amorphous In-Ga-Zn oxide (In:Ga:Zn = 2:1:2), O atom (bonded to 2 In and 2 Zn; 3.67 Å from the defect) (the higher in coupling of 2 such) at interstitial H (charge -1; as H on metal; nearest metals Zn at 1.6 Å, In at 2.0 Å, Zn at 2.8 Å, Zn at 3.5 Å and Zn at 3.6 Å)
functional: LAK on r2SCAN geometries
remark: such values missed their lab check; a learned potential made the glass; usually not the lowest form at this charge
C_Q(¹⁷O): 3.35 MHz

a-InGaZnO4, O atom (bonded to 2 Ga and 1 Zn; 3.85 Å from the defect) at interstitial H (charge +1; as a hydroxyl; nearest metals Ga at 2.5 Å, Ga at 2.6 Å, In at 2.6 Å, Ga at 2.9 Å and Zn at 3.1 Å)
functional: r2SCAN
remark: such values missed their lab check; a learned potential made the glass
C_Q(¹⁷O): 5.46 MHz
electric-field-gradient (EFG) asymmetry η: 0.25

amorphous 1:3:6 indium-gallium-zinc oxide, O atom (bonded to 4 Zn; 3.17 Å from the defect) at an O vacancy holding one H (charge +1; as H on metal; the missing O was bonded to 1 In, 1 Ga and 2 Zn; nearest metals Ga at 1.9 Å, Zn at 2.0 Å, Zn at 2.4 Å, In at 2.8 Å and Zn at 3.6 Å)
functional: HSE06 on r2SCAN geometries
remark: such values missed their lab check; a learned potential made the glass
C_Q(¹⁷O): 1.54 MHz

amorphous In-Ga oxide (In:Ga = 3:1), O atom (bonded to 3 In at 1.98 to 2.07 Å), defect-free, quenched sample 2
functional: LAK on r2SCAN geometries
remark: such values missed their lab check; a learned potential made the glass
C_Q(¹⁷O): 5.11 MHz

amorphous 2:3:1 indium-gallium-zinc oxide, O atom (bonded to 2 In, 1 Ga and 1 Zn; 3.72 Å from the defect) at an O vacancy holding two H (charge +2; as one H on metal and a hydroxyl; the missing O was bonded to 2 In, 1 Ga and 1 Zn; nearest metals Ga at 1.8 Å, In at 2.2 Å, Zn at 2.5 Å, In at 2.5 Å and In at 3.6 Å)
functional: LAK on r2SCAN geometries
remark: such values missed their lab check; a learned potential made the glass
C_Q(¹⁷O): 2.92 MHz

amorphous In-Ga mixed oxide with a molar In-to-Ga ratio of 1:1, O atom (bonded to 2 In and 1 Ga; 1.97 Å from the defect) at interstitial H (charge -1; as a hydroxyl; nearest metals In at 2.7 Å, In at 2.7 Å, Ga at 2.9 Å, In at 3.0 Å and In at 3.0 Å)
functional: r2SCAN
remark: such values missed their lab check; a learned potential made the glass; metals trap two of the electrons, and in HSE06 such forms are almost never as stable as charge +1
C_Q(¹⁷O): -3.84 MHz
electric-field-gradient (EFG) asymmetry η: 0.83

amorphous 1:1:4 indium-gallium-zinc oxide, O atom (bonded to 2 Ga and 2 Zn at 1.87 to 2.25 Å), defect-free, quenched sample 4
functional: HSE06 on r2SCAN geometries
remark: such values missed their lab check; a learned potential made the glass; the sign means little, as η is near 1
C_Q(¹⁷O): 2.61 MHz

amorphous 2:1:1 indium-gallium-zinc oxide, O atom (bonded to 2 In and 1 Ga; to 2 In, 1 Ga and 1 Zn without the defect; 3.66 Å from the defect) at an O vacancy (charge 0; the missing O was bonded to 1 In, 1 Ga and 1 Zn; nearest metals Zn at 1.5 Å, Ga at 1.7 Å, In at 2.1 Å, Ga at 2.9 Å and Zn at 3.5 Å)
functional: LAK on r2SCAN geometries
remark: such values missed their lab check; a learned potential made the glass
C_Q(¹⁷O): 4.37 MHz